Calculated properties

1. GaTi4N3 in P63/mmc, #194: r²SCAN phonon energy at which the cumulative resistivity at 77 K reaches 50% of its total 26 meV
2. hexagonal gallium telluride in P63/mmc, #194, for T = 300 K: r²SCAN+rVV10 percentage ratio of third-order to harmonic forces under classical thermal sampling 18, percent of heat-carrying phonon scattering due to four-phonon processes 14, percentage of lattice thermal conductivity from wave-like tunnelling 0.00
3. In3(BF4)F2 in Cmcm, holes: HSE06+SOC maximum S²σ/τ at 300 K 9.3 ×10¹⁰ W/(m K² s), maximum S²σ/τ at 600 K 18 ×10¹⁰ W/(m K² s), maximum S²σ/τ at 900 K 27 ×10¹⁰ W/(m K² s)
4. Hg2ZnS3 in P3m1, #156: HSE06+SOC Seebeck coefficient α at 600 K without doping -592 μV K⁻¹, Seebeck coefficient α at 900 K without doping -395 μV K⁻¹
5. MgCdSi2As4 in I-4, #82: r²SCAN average on-site force constant of Mg 94 N/m, average on-site force constant of Cd 88 N/m, average on-site force constant of Si 205 N/m, average on-site force constant of As 166 N/m
6. lanthanum hafnium oxynitride in I212121, #24: r²SCAN 11 component of the elastic stiffness tensor in Voigt notation 388 GPa, 12 component of the elastic stiffness tensor in Voigt notation 119 GPa, 13 component of the elastic stiffness tensor in Voigt notation 125 GPa, 22 component of the elastic stiffness tensor in Voigt notation 319 GPa, 23 component of the elastic stiffness tensor in Voigt notation 88.8 GPa, 33 component of the elastic stiffness tensor in Voigt notation 316 GPa
7. Sr8CaP6 in R-3, holes: HSE06+SOC 900 K Seebeck coefficient when doped to 1e+18 carriers per cubic centimeter 596 μV K⁻¹, 900 K Seebeck coefficient when doped to 1e+19 carriers per cubic centimeter 401 μV K⁻¹, 900 K Seebeck coefficient when doped to 1e+20 carriers per cubic centimeter 211 μV K⁻¹, 900 K Seebeck coefficient when doped to 1e+21 carriers per cubic centimeter 65 μV K⁻¹
8. hexagonal strontium aluminate in P63, #173, negative charge carriers (e⁻): r²SCAN+SOC 900 K Seebeck coefficient when doped to 1e+18 carriers per cubic centimeter -529 μV K⁻¹, 900 K Seebeck coefficient when doped to 1e+19 carriers per cubic centimeter -333 μV K⁻¹, 900 K Seebeck coefficient when doped to 1e+20 carriers per cubic centimeter -152 μV K⁻¹